W_Mo (site 2 of 2) in Ba3 Mo1 O6 (R-3) (1 out of 4) was studied in DFT-r2SCAN, where its lattice parameter a equals 10.31 Å, its cell parameter along the c axis equals 11.99 Å, its average distance from the impurity site to the 6 nearest atoms equals 1.946 Å and its ΔV_atom/V_atom equals 0.151 %.